DFT results

With LDA, we obtain for an isolated sheet of Pt2 S3 Se3 Ti1 (remark: doubtful) a work function φ of 5.5 eV. Calculations on an isolated sheet of Mo1 Nb1 Se3 Te1 with GGA-PBEsol (remark: doubtful) yield a work function φ of 5.5 eV. With GGA-PBEsol, we obtain for an isolated sheet of ordered MoS₁.₅Se₀.₅ (in the Sn₂S₃Se lattice) (remark: doubtful) a work function φ of 5.4 eV. With GGA-PBE, we obtain for a sheet of TiSe2 a work function φ of 5.4 eV. Calculations on an isolated sheet of S5 Ta3 Te1 with GGA-PBE (remark: doubtful) yield a work function φ of 5.2 eV. With GGA-PBE, we obtain for an isolated sheet of Ag1 Ga1 S1 Se1 (remark: doubtful) a work function φ of 4.8 eV. With GGA-PBEsol, we obtain for an isolated sheet of Ge1 Sc2 Te4 a work function φ of 4.9 eV. With GGA-PBE, we obtain for an isolated sheet of Mo1 Re1 Se4 a work function φ of 4.2 eV. Calculations on an isolated sheet of Se1 Te1 Zr1 with GGA-PBEsol yield a work function φ of 5.0 eV. With GGA-PBEsol, we obtain for an isolated sheet of Br1 O1 V1 (in the TiOBr lattice) a work function φ of 5.1 eV. Calculations on an isolated sheet of Nb1 S4 Sn1 with GGA-PBE yield a work function φ of 6.1 eV. Calculations on an isolated sheet of S6 Sn1 Ta2 with LDA yield a work function φ of 5.8 eV.